Simulation summary

Task: estimate the ωB97M-V/SMD//B3LYP-D4 result for Si-Ge bond oxidation in an aqueous medium with H₂O₂ as the oxidizing agent (SiGe represented by a Si(GeH₃)(OH)₂-GeH₃ cluster) (4 further explicit waters, etchant at 1 mol/L, multistep oxidation) (remark: this method missed its lab check; the change with temperature is unreliable; ωB97M-V's barriers for Ge and SiGe are far above those from measured etch rates).
Answer: Gibbs energy barrier at 80 °C (largest rise from the reactants or any minimum reached first) 96.4 kJ/mol and log10 of the Eyring rate per bond in s⁻¹ (80 °C, 1 mol/L of etchant) -1.4

Q: What does ωB97M-V/SMD//B3LYP-D4 give for OH⁻-mediated Si–O bond scission in the SiO₂ model cluster Si(OSiH₃)F₂-OSiH₃ in water (2 further explicit waters, etchant at 1 mol/L, associative path) (remark: this method missed its lab check; the change with temperature is unreliable)?
A: The Gibbs energy barrier at 80 °C (largest rise from the reactants or any minimum reached first) is 61.0 kJ/mol and the log10 of the Eyring rate per bond in s⁻¹ (80 °C, 1 mol/L of etchant) is 3.8.

Q: What does ωB97M-V/SMD//B3LYP-D4 give for the Si–Si bond-breaking reaction of HF₂⁻ with SiH₃-SiH₃, a cluster model for silicon, in water (6 further explicit waters, etchant at 1 mol/L, direct path with no adduct) (remark: this method missed its lab check; the change with temperature is unreliable)?
A: The Gibbs energy barrier at 80 °C (largest rise from the reactants or any minimum reached first) is 111.9 kJ/mol and the log10 of the Eyring rate per bond in s⁻¹ (80 °C, 1 mol/L of etchant) is -3.7.

Q: What does ωB97M-V/SMD//B3LYP-D4 give for the aqueous cleavage of the Sc-O bond of Sc(OH)F(H2O)-OSc(OH)2(H2O) (a cluster model of Sc2O3) by H3PO4 (3 further explicit waters, etchant at 1 mol/L, a path on which the metal first binds the new group) (remark: this method missed its lab check; the change with temperature is unreliable; the metal has fewer neighbors than in many solids, so may react far more easily than its film; the metal may hold too few waters; ωB97M-V's barriers on metals are below measured ones; forms with a further bridge, which can be much lower, were left out)?
A: The Gibbs energy barrier at 80 °C (largest rise from the reactants or any minimum reached first) is 52.3 kJ/mol, the log10 of the Eyring rate per bond in s⁻¹ (80 °C, 1 mol/L of etchant) is 5.1, the Gibbs energy barrier at 160 °C (largest rise from the reactants or any minimum reached first) is 54.3 kJ/mol and the log10 of the Eyring rate per bond in s⁻¹ (160 °C, 1 mol/L of etchant) is 6.4.

Q: What does ωB97M-V/SMD//B3LYP-D4 give for the aqueous cleavage of the Ta-O bond of TaO(OH)2-OTaO(OH)2 (a cluster model of Ta2O5) by water (3 further explicit waters, in pure water, hydrolysis) (remark: this method missed its lab check; the change with temperature is unreliable; the metal has fewer neighbors than in many solids, so may react far more easily than its film; the metal may hold too few waters; ωB97M-V's barriers on metals are below measured ones; forms with a further bridge, which can be much lower, were left out)?
A: The Gibbs energy barrier at 80 °C (largest rise from the reactants or any minimum reached first) is 57.0 kJ/mol, the log10 of the Eyring rate per bond in s⁻¹ (80 °C, in pure water) is 4.4, the Gibbs energy barrier at 160 °C (largest rise from the reactants or any minimum reached first) is 58.6 kJ/mol and the log10 of the Eyring rate per bond in s⁻¹ (160 °C, in pure water) is 5.9.

Task: estimate the ωB97M-V/SMD//B3LYP-D4 result for the aqueous cleavage of the Si-N bond of Si(NHSiH3)2(NH2)-NHSiH3 (a cluster model of silicon nitride) by HF2⁻ with NH4⁺ (3 further explicit waters, etchant at 1 mol/L, its parts already together, associative path) (remark: this method missed its lab check; the change with temperature is unreliable; probably overstates the barrier, as another protonated group would leave first; ωB97M-V's Si-N barriers are far below those from measured etch rates).
Answer: Gibbs energy barrier at 80 °C (largest rise from the reactants or any minimum reached first) 48.2 kJ/mol and log10 of the Eyring rate per bond in s⁻¹ (80 °C, 1 mol/L of preassociated etchant) 5.7

Q: What does ωB97M-V/SMD//B3LYP-D4 give for the SnF₃-NHSn(OH)₃ + HF/H₃O⁺ reaction (aq, Sn–N cleavage, cluster model of oxidized Sn nitride surface) (3 further explicit waters, etchant at 1 mol/L, its parts already together, a path on which the metal first binds the new group) (remark: this method missed its lab check; the change with temperature is unreliable; the metal has fewer neighbors than in many solids, so may react far more easily than its film; the metal may hold too few waters; ωB97M-V's barriers on metals are below measured ones; forms with a further bridge, which can be much lower, were left out)?
A: The Gibbs energy barrier at 80 °C (largest rise from the reactants or any minimum reached first) is 87.5 kJ/mol and the log10 of the Eyring rate per bond in s⁻¹ (80 °C, 1 mol/L of preassociated etchant) is -0.1.

Task: estimate the ωB97M-V/SMD//B3LYP-D4 result for H₂PO₄⁻-mediated W–O bond scission in the WO₃ model cluster WO₂(OH)-OWO₂OH in water (3 further explicit waters, etchant at 1 mol/L, a path on which the metal first binds the new group) (remark: this method missed its lab check; the change with temperature is unreliable; the metal has fewer neighbors than in many solids, so may react far more easily than its film; the metal may hold too few waters; ωB97M-V's barriers on metals are below measured ones; forms with a further bridge, which can be much lower, were left out).
Answer: Gibbs energy barrier at 80 °C (largest rise from the reactants or any minimum reached first) 36.6 kJ/mol, log10 of the Eyring rate per bond in s⁻¹ (80 °C, 1 mol/L of etchant) 7.5, Gibbs energy barrier at 160 °C (largest rise from the reactants or any minimum reached first) 36.6 kJ/mol and log10 of the Eyring rate per bond in s⁻¹ (160 °C, 1 mol/L of etchant) 8.5